DFT results

DFT-LDA predicts that the neutral V_C defect in Ti3CN2 (P-3m1) (24-atom supercell) has an average DOS within approximately ±0.4 eV of the Fermi level of 0.384 states/eV per atom. GGA-PBE predicts that the La_Sr defect in Sr-Zn-Bi compound Sr2ZnBi2 (Ibam) (dopant: La, 12.5%) has an average DOS within approximately ±0.4 eV of the Fermi level of 0.200 states/eV per atom.